Simulation summary

Crystal; Space group; Theory; Result
CeCoIn5; No. 123; DFT-r2SCAN; "spin moment at the Ce site 0.98 μB; spin moment at the Co site 1.06 μB"
CeMoO4Cl; No. 7; AM05; "spin moment at the Ce site 0.54 μB; spin moment at the Mo site 0.04 μB"
zircon-type CeVO4; -; r²SCAN+D4; spin moment at the Ce site 0.88 μB
CeN; No. 225; BEEF-vdW; spin moment at the Ce site 0.64 μB
A-type Ce2O3; -; BLYP; spin moment at the Ce site 0.86 μB